Crystal  Symmetry  Case  Method  Remark  Result
Co2Pt2NiAl  C2/m  uniaxially strained by +3% along [001], zero transverse strain  DFT-PBEsol  -  electronic density of states near the Fermi level (within about 0.2 eV) 1.118 states/eV per atom; spin polarisation of the electronic states near the Fermi level -59.46 %; maximum local spin moment 1.578 μ_B; energy difference ΔE with respect to the unstrained lattice 11.33 meV per atom; uniaxial normal stress (compression negative) 9.421 GPa
Sc4AgNi2Cd  R-3m  on the lattice of Sc4AgNi2Zn  DFT (LDA)  -  electronic density of states near the Fermi level (within about 0.2 eV) 0.743 states/eV per atom
ordered Mg0.2Cd0.8O  I4/m  -2% strain applied along the [100] axis  DFT-PBEsol  -  electronic density of states near the Fermi level (within about 0.2 eV) 0.118 states/eV per atom; energy difference ΔE with respect to the unstrained lattice 2.390 meV per atom; uniaxial normal stress (compression negative) -3.044 GPa
NbMoS4  R3m  pressure: 1.5 GPa  OFR2  doubtful: the average over energy may be far from the value at the Fermi level itself, and can even change the other way  electronic density of states near the Fermi level (within about 0.2 eV) 0.448 states/eV per atom
Co4PdNi  Cm  -  DFT-r2SCAN  -  electronic density of states near the Fermi level (within about 0.2 eV) 0.870 states/eV per atom; spin polarisation of the electronic states near the Fermi level -70.09 %; maximum local spin moment 2.019 μ_B
Hf2VC2N  Imm2  -  MS-PBEl  -  electronic density of states near the Fermi level (within about 0.2 eV) 0.390 states/eV per atom
Si2CGe  Pmc21  ε_biax = -1% in the (100) plane  DFT-HSE06  -  electronic density of states near the Fermi level (within about 0.2 eV) 0.021 states/eV per atom
WAs2  C2/m  -  DFT-PBEsol  -  electronic density of states near the Fermi level (within about 0.2 eV) 0.391 states/eV per atom
Hf2TiNiSi4  Pmm2  -  DFT-HSE06  -  electronic density of states near the Fermi level (within about 0.2 eV) 0.293 states/eV per atom
AgZn5  P4/mmm  -  SOGGA  -  electronic density of states near the Fermi level (within about 0.2 eV) 0.266 states/eV per atom; ΔE relative to P-62m 53.04 meV per atom
Y3NiZn2Al3  P-62m  +2% strain applied along the [0001] axis  DFT-HSE06  -  electronic density of states near the Fermi level (within about 0.2 eV) 0.405 states/eV per atom
Ni3Cu  Pmm2  -  DFT-HSE06  -  electronic density of states near the Fermi level (within about 0.2 eV) 0.344 states/eV per atom; spin polarisation of the electronic states near the Fermi level -32.68 %; maximum local spin moment 0.860 μ_B
Pd2NiSn4  C2/m  -  DFT-r2SCAN  -  electronic density of states near the Fermi level (within about 0.2 eV) 0.377 states/eV per atom
BaPbCoGe2  I4mm  using the BaPbRhGe2 cell parameters  r2SCAN+rVV10  -  electronic density of states near the Fermi level (within about 0.2 eV) 0.566 states/eV per atom
Ni2B  I4/mcm  +1% uniaxial strain along [001], other dimensions held  DFT-PBEsol  -  electronic density of states near the Fermi level (within about 0.2 eV) 0.607 states/eV per atom; energy difference ΔE with respect to the unstrained lattice 1.029 meV per atom; uniaxial normal stress (compression negative) 3.874 GPa
ordered TiIn0.8Ga0.2  P4/mmm  +1.5% strain applied along the [110] axis  r2SCAN-L  -  electronic density of states near the Fermi level (within about 0.2 eV) 0.797 states/eV per atom